Simulation summary

PBEsol run on SrB2C2 [I4/mcm] finished: K0 = 134 GPa
PET-MAD-S 1.6 (machine-learned potential) run on Ag2ZnSnSe3S [Cm] finished: K0 = 51 GPa